GGA-PBEsol gives SnHg2GeAs4 (I-42m) a wavenumber of the lowest-lying optical phonon at the Brillouin zone centre (negative if imaginary) of 14.41 1/cm.